First-principles data

compound & space group & functional & remark & result \\
\hline
Na2SrV3O9 & P21/c & r2SCAN+U & the magnetic order is undecided & magnetic moment per atom 0.07 μB/atom \\
PaRa$_2$TlO$_6$ & #12 & r²SCAN & - & E$_{form}$ -2.81 eV/atom \\
Co$_4$MgLa & #216 & r²SCAN & - & largest site-resolved magnetic moment 1.65 μB; volume magnetization μ$_{0M}$ 0.68 T; absolute value of the spin polarization at E$_F$ 77 %; energy gain of the FM state over the most stable alternative spin configuration 24 meV per magnetic atom \\
Fe$_2$KSbO$_5$ & #15 & r2SCAN+U & - & density 4.27 g/cm3; E$_{compound}$ − E$_{competing}$ phases 78 meV atom⁻¹ \\
RhSmSe$_3$ & #62 & PBE & 4f levels left out & theoretical band-gap energy 0.26 eV \\
ordered WTe$_{0.5}$Se$_{0.5}$S & #31 & r2SCAN+D4 & - & average volume per atom 20.6 Å³ per atom \\
Rh$_5$Ca$_2$B$_2$ & #55 & PBE & - & density 7.20 g/cm3; E$_{compound}$ − E$_{competing}$ phases 121 meV atom⁻¹; cohesion energy 5.42 eV/atom; N(E$_F$) 0.76 per eV per atom \\
BiAcOTe$_2$ & #166 & r2SCAN+rVV10 & - & E$_{form}$ -1.72 eV/atom \\